PBEsol predicts that monoclinic In$_6$Bi$_2$SbSe$_3$ in C2/m, no. 12 (remark: doubtful: the cell and its end members may not have kept one structure) has an energy of mixing from In2SbSe and In2BiSe in the P4/mmm structure of -0.011 meV/atom.